DFT results

According to PBEsol, the neutral In self-interstitial in RbInS2 (space group No. 140) (32-atom cell) has a calculated maximum gap around the Fermi energy of 1.148 eV and a calculated E_gap (HOMO-LUMO) of 0.000 eV.
According to PBEsol+D3(BJ), a Ba dopant on a Sr site (10-fold site) in Sr4As2O (space group No. 139) (1 in 20) has a calculated maximum gap around the Fermi energy of 1.177 eV and a calculated E_gap (HOMO-LUMO) of 1.177 eV.
At the PBE0 level, a neutral Mg antisite on the Zn site in MgZnO2 (space group No. 166) (under +2.4% of biaxial strain in the (0001) plane ({111} on the underlying cubic axes), 28-atom cell) shows a calculated maximum gap around the Fermi energy of 5.078 eV and a calculated E_gap (HOMO-LUMO) of 5.078 eV. Experiment gives Mg0.5Zn0.5O (alloy) a band gap of 4.5 eV (film, metastable solid solution).
According to PBE, a N dopant on an O site in ZnO (space group No. 216) (1 in 16) has a calculated maximum gap around the Fermi energy of 0.535 eV and a calculated E_gap (HOMO-LUMO) of 0.000 eV. Experimentally, undoped ZnO (zinc blende, F-43m) has a band gap of 3.27 eV.
At the LDA level, a Ge dopant on a P site in 2H-AlP (1 in 18) shows a calculated maximum gap around the Fermi energy of 1.483 eV and a calculated E_gap (HOMO-LUMO) of 0.000 eV. Experimentally, undoped AlP (F-43m) has a band gap of 2.43 eV.
According to r2SCAN, ZnCdGaAl3O8 (space group R3m) has a calculated maximum gap around the Fermi energy of 3.542 eV and a calculated E_gap (HOMO-LUMO) of 3.542 eV.
According to PBEsol, a neutral O vacancy (site 4 of 6) in HfZr3O8 (space group Amm2) (24-atom cell) has a calculated maximum gap around the Fermi energy of 2.925 eV and a calculated E_gap (HOMO-LUMO) of 0.996 eV.
At the LDA level, Ga substituting for Al in alpha-Al2O3 (space group R-3c) (1 in 16) shows a calculated maximum gap around the Fermi energy of 5.677 eV and a calculated E_gap (HOMO-LUMO) of 5.677 eV. When undoped Al2O3 (α, R-3c) is measured, the band gap is 8.8 eV (direct).